Tl2ZrO3 (Pnma) / r²SCAN / crystal density 6.85 g/cm3 / energy above the convex hull of competing phases 52 meV per atom / cohesive energy (E$_{coh}$) 5.20 eV atom⁻¹
trigonal CsPtGa$_{2}$ (No. 164) / r²SCAN+rVV10 / crystal density 6.52 g/cm3 / cohesive energy (E$_{coh}$) 3.68 eV atom⁻¹ / total density of states (TDOS) at E$_{F}$ 0.514 per eV per atom
orthorhombic CdS (No. 44) / r²SCAN+rVV10 / crystal density 4.37 g/cm3 / energy above the convex hull of competing phases 103 meV per atom / cohesive energy (E$_{coh}$) 2.89 eV atom⁻¹; vs experiment: CdS (P63mc): cohesive energy 131.6 kcal/mol, or 2.853 eV per atom; CdS (phase not stated): density 4.82 g/cm³ (single crystal, hexagonal, class 6mm)
orthorhombic Ge$_{2}$Se$_{3}$ (No. 36) / r²SCAN+rVV10 / crystal density 4.97 g/cm3 / energy above the convex hull of competing phases 88 meV per atom / cohesive energy (E$_{coh}$) 3.43 eV atom⁻¹
monoclinic Cs$_{2}$GaAlSe$_{4}$ (No. 5) / r²SCAN / crystal density 4.03 g/cm3 / energy above the convex hull of competing phases 8 meV per atom / cohesive energy (E$_{coh}$) 3.52 eV atom⁻¹
Si2O (R-3m) / r²SCAN / crystal density 2.26 g/cm3 / energy above the convex hull of competing phases 401 meV per atom / cohesive energy (E$_{coh}$) 5.17 eV atom⁻¹ / total density of states (TDOS) at E$_{F}$ 0.08 per eV per atom
trigonal Ti$_{2}$NbAu$_{2}$B$_{4}$ (No. 164) / r²SCAN / crystal density 9.78 g/cm3 / energy above the convex hull of competing phases 82 meV per atom / cohesive energy (E$_{coh}$) 5.99 eV atom⁻¹ / total density of states (TDOS) at E$_{F}$ 0.46 per eV per atom
trigonal Ti$_{2}$Hg$_{2}$N (No. 164) / r²SCAN / crystal density 10.77 g/cm3 / energy above the convex hull of competing phases 30 meV per atom / cohesive energy (E$_{coh}$) 3.90 eV atom⁻¹ / total density of states (TDOS) at E$_{F}$ 0.47 per eV per atom
tetragonal CuInGeS$_{4}$ (No. 82) / r²SCAN+rVV10 / crystal density 4.24 g/cm3 / energy above the convex hull of competing phases 7 meV per atom / cohesive energy (E$_{coh}$) 3.85 eV atom⁻¹; vs experiment: CuInGeS4 (tetragonal): density 4.09 g/cm³ (calculated from lattice parameters, X-ray)
monoclinic La$_{8}$Sn$_{3}$BiON$_{2}$F (No. 4) / r²SCAN / crystal density 6.17 g/cm3 / energy above the convex hull of competing phases 98 meV per atom / cohesive energy (E$_{coh}$) 5.21 eV atom⁻¹
beta1-PdZn / r²SCAN / crystal density 10.25 g/cm3 / energy above the convex hull of competing phases -69 meV per atom / cohesive energy (E$_{coh}$) 3.38 eV atom⁻¹ / total density of states (TDOS) at E$_{F}$ 0.20 per eV per atom
MoO3 (P212121) / r²SCAN / crystal density 3.97 g/cm3 / energy above the convex hull of competing phases 6 meV per atom / cohesive energy (E$_{coh}$) 5.60 eV atom⁻¹; vs experiment: MoO3 (Pnma): density 4.696 g/cm³ (299 K); MoO3 (rhombic, Pnma): cohesive energy 5.5367 eV per atom (0 K)
hexagonal ErNiAl (No. 189) / r²SCAN / crystal density 8.03 g/cm3 / energy above the convex hull of competing phases 8 meV per atom / total density of states (TDOS) at E$_{F}$ 0.73 per eV per atom
wurtzite GaAs / r²SCAN / crystal density 5.27 g/cm3 / energy above the convex hull of competing phases 11 meV per atom / cohesive energy (E$_{coh}$) 3.29 eV atom⁻¹; vs experiment: GaAs (F-43m): density 5.318 g/cm³ (298 K), cohesive energy 3.26 eV per atom
La3Nb4C7 (Immm), no spin / r²SCAN / crystal density 6.63 g/cm3 / cohesive energy (E$_{coh}$) 6.92 eV atom⁻¹ / total density of states (TDOS) at E$_{F}$ 0.209 per eV per atom
hexagonal NaCaPt$_{6}$Ag$_{2}$B$_{2}$ (No. 191) / r²SCAN / crystal density 12.25 g/cm3 / energy above the convex hull of competing phases 2 meV per atom / cohesive energy (E$_{coh}$) 5.15 eV atom⁻¹ / total density of states (TDOS) at E$_{F}$ 0.28 per eV per atom
trigonal LiCuGa$_{2}$O$_{4}$ (No. 164) / r²SCAN / crystal density 5.79 g/cm3 / energy above the convex hull of competing phases 26 meV per atom / cohesive energy (E$_{coh}$) 4.66 eV atom⁻¹
NaReN2 (P63/mmc) / r²SCAN+rVV10 / crystal density 9.53 g/cm3 / energy above the convex hull of competing phases -214 meV per atom / cohesive energy (E$_{coh}$) 5.18 eV atom⁻¹
trigonal Cd$_{2}$Pd(BF$_{4}$)$_{2}$F$_{6}$ (No. 147) / r²SCAN+rVV10 / crystal density 4.51 g/cm3 / energy above the convex hull of competing phases 18 meV per atom / cohesive energy (E$_{coh}$) 4.15 eV atom⁻¹
orthorhombic LaNiSi$_{2}$ (No. 63) / revTPSS / crystal density 6.00 g/cm3 / total density of states (TDOS) at E$_{F}$ 0.45 per eV per atom
orthorhombic Ba$_{3}$Ge$_{4}$Se (No. 62) / r²SCAN / crystal density 5.02 g/cm3 / energy above the convex hull of competing phases 4 meV per atom / cohesive energy (E$_{coh}$) 4.09 eV atom⁻¹
trigonal LaCdPSe (No. 164) / r²SCAN+rVV10 / crystal density 5.42 g/cm3 / cohesive energy (E$_{coh}$) 4.26 eV atom⁻¹
orthorhombic MgZnSbN$_{3}$ (No. 36) / r²SCAN+rVV10 / crystal density 5.36 g/cm3 / cohesive energy (E$_{coh}$) 3.72 eV atom⁻¹
triclinic P$_{4}$S$_{10}$ (No. 2) / r²SCAN+D4 / crystal density 2.08 g/cm3 / energy above the convex hull of competing phases -8 meV per atom; vs experiment: density 2.03 g/cm³ (triclinic)
Sr2ZnIrO6 (No. 14) / r²SCAN / crystal density 7.09 g/cm3 / energy above the convex hull of competing phases -29 meV per atom / cohesive energy (E$_{coh}$) 4.93 eV atom⁻¹
WO3 (I-42d) / r²SCAN / crystal density 5.71 g/cm3 / energy above the convex hull of competing phases 25 meV per atom / cohesive energy (E$_{coh}$) 6.41 eV atom⁻¹; vs experiment: WO3 (P21/c): density 7.16 g/cm³ (crystalline, approximate), cohesive energy 2439.8 kJ/mol, or 6.3217 eV per atom (atomisation enthalpy at 298 K)
In12Ga11Ge2P23 (P3m1) / r²SCANh / crystal density 4.51 g/cm3 / energy above the convex hull of competing phases 80 meV per atom
trigonal Pt$_{2}$Ga$_{2}$Si (No. 164) / r²SCAN / crystal density 11.55 g/cm3 / energy above the convex hull of competing phases 150 meV per atom / cohesive energy (E$_{coh}$) 4.86 eV atom⁻¹ / total density of states (TDOS) at E$_{F}$ 0.30 per eV per atom
antiperovskite Co$_{3}$SnC / r²SCAN / crystal density 9.13 g/cm3 / energy above the convex hull of competing phases 148 meV per atom / cohesive energy (E$_{coh}$) 4.86 eV atom⁻¹ / total density of states (TDOS) at E$_{F}$ 0.33 per eV per atom
rhombohedral Pb$_{3}$Ir$_{2}$S$_{3}$ (No. 148) / r²SCAN+rVV10 / crystal density 10.36 g/cm3 / energy above the convex hull of competing phases 157 meV per atom / cohesive energy (E$_{coh}$) 4.56 eV atom⁻¹
monoclinic K$_{2}$VSeO$_{5}$F (No. 14) / r²SCAN / crystal density 2.87 g/cm3 / energy above the convex hull of competing phases 47 meV per atom / cohesive energy (E$_{coh}$) 4.47 eV atom⁻¹
trigonal Pb$_{26}$BeS$_{27}$ (No. 156) / r²SCAN+rVV10 / crystal density 7.35 g/cm3 / energy above the convex hull of competing phases 26 meV per atom / cohesive energy (E$_{coh}$) 3.75 eV atom⁻¹